Simulation summary

ωB97X-D3(BJ) run on gaseous CH2F, name: fluoromethyl radical finished: Hirshfeld charge on the C atom = -0.02 e, Hirshfeld charge on each H atom = 0.06 e, Hirshfeld charge on the F atom = -0.09 e, Hirshfeld spin population on the C atom = 0.76, Hirshfeld spin population on each H atom = 0.05, Hirshfeld spin population on the F atom = 0.14